crystal  symmetry  theory  result  experiment
tetragonal Rb<sub>2</sub>MnICl<sub>3</sub>  I4mm  r2SCAN+U+rVV10 fit to orders  magnon band width W<sub>mag</sub> (fit to spin configurations) 10 meV; Weiss constant from a fit to ordered spin states -104 K; magnon speed from a fit to the energies of magnetic configurations 5.3 km s⁻¹  -
rhombohedral NiPdF<sub>6</sub>  R-3  r2SCAN+U fit to orders  magnon band width W<sub>mag</sub> (fit to spin configurations) 7 meV; Weiss constant from a fit to ordered spin states 14 K; spin-wave stiffness D from energy mapping 23 meV Å²  Curie-Weiss temperature 4 K (LiSbF6 type)
infinite-layer SrFeO<sub>2</sub>  -  r2SCAN+U fit to orders  magnon band width W<sub>mag</sub> (fit to spin configurations) 66 meV; Weiss constant from a fit to ordered spin states -504 K; magnon speed from a fit to the energies of magnetic configurations 25.1 km s⁻¹; Néel temperature in the mean-field approximation from a fit to the energies of magnetic configurations 498 K  -